formula  symmetry  case  functional  remark  formation energy [eV/atom]
CrAlSe$_{3}$ (chromium aluminum selenide)  P2$_{1}$/m  -  SevenNet-0 (machine-learned potential)  doubtful: it includes the strain energy of another functional's geometry  -0.68
K$_{2}$SrCd$_{2}$O$_{4}$ (potassium strontium cadmium oxide)  C2/m  -  r²SCAN+D3(BJ)-ATM  -  -1.70
Ti$_{10}$ON  P$\bar{1}$  -  r²SCAN+rVV10  -  -0.90
Ru-Ir-Co compound RuIr$_{2}$Co  P4/mmm  -  HSE06  doubtful: it includes the strain energy of another functional's geometry  -0.03
La$_{3}$SbO$_{3}$  C2/m  -  PBEsol  -  -2.90
Zr-Ni compound Zr$_{8}$Ni  I4/mmm  -  HSE06  -  0.10
Sc$_{8}$BiSb$_{3}$S$_{4}$  Fmm2  -  r²SCAN+SOC  doubtful: it includes the strain energy of another functional's geometry  -1.52
YSc2InN4  P2/m  -  PBEsol  -  -1.43
InGaTeS$_{5}$  P1  -  r2SCAN  -  -0.42
TiCr$_{3}$Te$_{8}$ (titanium chromium telluride)  R$\bar{3}$m  2D slab, 1L  r²SCAN+rVV10  -  -0.38
Mg-Pd-Zn compound Mg$_{2}$Pd$_{3}$Zn$_{4}$  C2/m  -  MS-PBEl  doubtful: it includes the strain energy of another functional's geometry  -0.48
Y6Al2O  Fm-3m  -  SevenNet-0 (machine-learned potential)  -  -0.83
Nb-Cr-Mo compound NbCrMo  Imma  -  PET-OMat-S (machine-learned potential)  -  0.04
WMo$_{2}$SnS$_{8}$ (tungsten molybdenum tin sulfide)  Pm  -  mBEEF  doubtful: it includes the strain energy of another functional's geometry  -0.52
LiCd2La3Pd3  Amm2  -  PET-OMAD-S (machine-learned potential)  -  -0.64
PbSn$_{5}$Se$_{6}$ (lead tin selenide)  C2/m  -  HSE06  doubtful: it includes the strain energy of another functional's geometry  -0.43
CuBi3O6  P2/m  -  PBEsol  -  -1.06
Mg$_{2}$Ti$_{4}$CN  P$\bar{3}$m1  -  r2SCAN  -  -0.80
TiTaNb$_{2}$C$_{3}$ (titanium tantalum niobium carbide)  R3m  -  PBEsol  -  -0.68
Ca$_{4}$CdCu$_{3}$O$_{8}$ (calcium cadmium copper oxide)  I4/mmm  -  AM05  doubtful: it includes the strain energy of another functional's geometry  -1.82
Hg2Zn5Te7  Cm  -  r2SCAN  -  -0.45
Au-Sn compound Au$_{3}$Sn$_{2}$  Fdd2  -  PBEsol  -  -0.15
Sr$_{2}$In$_{3}$GaS$_{8}$ (strontium indium gallium sulfide)  P222  -  r2SCAN  -  -1.26
ordered Hf$_{0.6}$Ti$_{0.4}$Se$_{2}$  C2/m  2D slab, 1L  r²SCAN+D3(BJ)-ATM  doubtful: it includes the strain energy of another functional's geometry  -1.37
Y-Pd-Zn compound Y$_{3}$PdZn$_{2}$  P4/mmm  -  LDA  doubtful: it includes the strain energy of another functional's geometry  -0.53
Ni$_{3}$Si$_{4}$ (nickel silicide)  R$\bar{3}$m  -  SevenNet-l3i5 (machine-learned potential)  -  -0.42
Y2Si2O7  P43212  -  LAK  doubtful: it includes the strain energy of another functional's geometry  -3.56
La$_{2}$BiSbO$_{4}$Te$_{2}$  Amm2  -  r2SCAN  -  -2.13
Y$_{3}$GaSe$_{6}$ (yttrium gallium selenide)  Cmc2$_{1}$  -  PBEsol  -  -1.57
Y-Ru-Ir compound Y$_{4}$RuIr$_{2}$  R$\bar{3}$m  -  HSE06  doubtful: it includes the strain energy of another functional's geometry  -0.75
BeZn$_{4}$Se$_{3}$Te$_{2}$  Imm2  -  r2SCAN  -  -0.70
HfNi5RuZn  Amm2  -  MACE-MPA-0 (machine-learned potential)  -  -0.21